Ga-O bond scission in Ga(OH)2(H2O)-OSi(OH)3 (Ga silicate cluster model) by aqueous HF in the presence of H3O⁺, 3 additional explicit water molecules, 1 M preassociated etchant, incoming ligand binds to the metal first | ωB97M-V/C-PCM//B3LYP-D4 (remark: this method missed its lab check; the change with temperature is unreliable; the metal has fewer neighbors than in many solids, so may react far more easily than its film; the metal may hold too few waters; ωB97M-V's barriers on metals are below measured ones; forms with a further bridge, which can be much lower, were left out) | log10 of the reaction rate per bond in 1/s from the Eyring equation at 80 °C with the preassociated etchant complex at 1 M: 3.6
acid hydrolysis of the Si–F bond in Si(OH)3-F by aqueous H3O⁺, extra explicit waters: 6, etchant: 1 M, mechanism: associative | PBE0-D3(BJ)/SMD//B3LYP-D4 (remark: this method missed its lab check; the change with temperature is unreliable; probably too high, as the hydronium must stay beside the bond) | common logarithm of the transition-state theory (TST) rate per bond per second in 1 molar etchant at 80 °C: 0.3 | common logarithm of the transition-state theory (TST) rate per bond per second in 1 molar etchant at 160 °C: 0.5
aqueous-phase hydrolysis of the In-N linkage by water in the In(OH)F(H2O)-NHIn(OH)2(H2O) cluster representing InN, microsolvated by 3 additional waters, hydrolysis in pure water | PBE0-D3(BJ)/SMD//B3LYP-D4 (remark: this method missed its lab check; the change with temperature is unreliable; the metal has fewer neighbors than in many solids, so may react far more easily than its film; the metal may hold too few waters; ωB97M-V's barriers on metals are below measured ones; forms with a further bridge, which can be much lower, were left out) | log10(k_Eyring/s⁻¹) per bond at 80 °C in pure water: 4.2 | log10(k_Eyring/s⁻¹) per bond at 160 °C in pure water: 5.6
HF-mediated Si–Ge bond scission in the SiGe model cluster Si(OH)2F-GeH3 in water, extra explicit waters: 3, etchant: 1 M, mechanism: associative | PBE0-D3(BJ)/SMD//B3LYP-D4 (remark: this method missed its lab check; the change with temperature is unreliable; ωB97M-V's barriers for Ge and SiGe are far above those from measured etch rates) | common logarithm of the transition-state theory (TST) rate per bond per second in 1 molar etchant at 80 °C: 2.2
H2SO5-induced Ge–Ge bond oxidation in a GeH(GeH3)2-GeH3 cluster modeling elemental Ge under aqueous conditions, 3 additional explicit water molecules, 1 M preassociated etchant, single-step oxidation | LC-ωPBE-D3(BJ)/SMD//B3LYP-D4 (remark: this method missed its lab check; the change with temperature is unreliable; B3LYP-D4 and ωB97M-V disagree, so the saddle may be misplaced; ωB97M-V's barriers for Ge and SiGe are far above those from measured etch rates) | log10 of the reaction rate per bond in 1/s from the Eyring equation at 80 °C with the preassociated etchant complex at 1 M: -13.0 | log10 of the reaction rate per bond in 1/s from the Eyring equation at 130 °C with the preassociated etchant complex at 1 M: -10.8
silicon nitride wet-etch step in which two HF molecules cleave the Si-N bond of the model cluster Si(NH2)(OH)2-NHSiH3 in water, 3 more waters included explicitly, 1 mol dm⁻³ etchant with its components already associated, proceeds associatively | PBE0-D3(BJ)/SMD//B3LYP-D4 (remark: this method missed its lab check; the change with temperature is unreliable; probably overstates the barrier, as another protonated group would leave first; ωB97M-V's Si-N barriers are far below those from measured etch rates) | log10 of the reaction rate per bond in 1/s from the Eyring equation at 80 °C with the preassociated etchant complex at 1 M: 8.6
scission of the Si-N bond of Si(NH2)F2-N(SiH3)2 (a Si3N4 model cluster) by H2PO4⁻ in aqueous solution, extra explicit waters: 3, etchant: 1 M, mechanism: associative | PBE0-D3(BJ)/SMD//B3LYP-D4 (remark: this method missed its lab check; the change with temperature is unreliable; rough, as its top isn't a saddle; ωB97M-V's Si-N barriers are far below those from measured etch rates) | common logarithm of the transition-state theory (TST) rate per bond per second in 1 molar etchant at 80 °C: 6.9 | common logarithm of the transition-state theory (TST) rate per bond per second in 1 molar etchant at 160 °C: 6.2
the aqueous cleavage of the Si-O bond of Si(OSiH3)(OH)2-OSiH3 (a cluster model of SiO2) by water, 1 further explicit water, in pure water, associative path | PBE0-D3(BJ)/SMD//B3LYP-D4 (remark: this method missed its lab check; the change with temperature is unreliable) | log10(k_Eyring/s⁻¹) per bond at 80 °C in pure water: -4.7 | log10(k_Eyring/s⁻¹) per bond at 160 °C in pure water: -3.2
aqueous cleavage of the Si-Si bond of Si(NH2)3-SiH3 (a cluster model of silicon-rich nitride) by F⁻, extra explicit waters: 3, etchant: 1 M, mechanism: associative | LC-ωPBE-D3(BJ)/SMD//B3LYP-D4 (remark: this method missed its lab check; the change with temperature is unreliable) | common logarithm of the transition-state theory (TST) rate per bond per second in 1 molar etchant at 80 °C: 0.0
HF-mediated Ga–As bond scission in the GaAs model cluster Ga(OH)2(H2O)-AsH2 in water, 4 extra explicit H2O, [etchant] = 1 M, incoming ligand coordinates to the metal first | ωB97M-V/C-PCM//B3LYP-D4 (remark: this method missed its lab check; the change with temperature is unreliable; the metal has fewer neighbors than in many solids, so may react far more easily than its film; the metal may hold too few waters; ωB97M-V's barriers on metals are below measured ones) | common logarithm of the transition-state theory (TST) rate per bond per second in 1 molar etchant at 80 °C: -0.8
HBr-mediated Zn–S bond scission in the ZnS model cluster Zn(OH)(H2O)2-SH in water, direct mechanism with no adduct intermediate, 3 additional explicit waters, preformed etchant complex at 1 mol/L | r²SCAN-D4/SMD//B3LYP-D4 (remark: this method missed its lab check; the change with temperature is unreliable; the metal has fewer neighbors than in many solids, so may react far more easily than its film; the metal may hold too few waters; ωB97M-V's barriers on metals are below measured ones) | log10 of the reaction rate per bond in 1/s from the Eyring equation at 80 °C with the preassociated etchant complex at 1 M: 3.7
HF + HCl attack on the B-O bond of the borosilicate glass cluster BF2-OSi(OH)3, aqueous phase, 3 more waters included explicitly, 1 mol dm⁻³ etchant with its components already associated, proceeds associatively | PBE0-D3(BJ)/SMD//B3LYP-D4 (remark: this method missed its lab check; the change with temperature is unreliable; rough, as its top isn't a saddle) | log10 of the reaction rate per bond in 1/s from the Eyring equation at 80 °C with the preassociated etchant complex at 1 M: 2.9